{"formula": "Σ27 (552)[1-10] symmetric tilt grain boundary in fcc Al", "xc": "DFT-r2SCAN", "remark": "not checked against measurements", "work of separation (W_sep) [J m-2]": 1.53}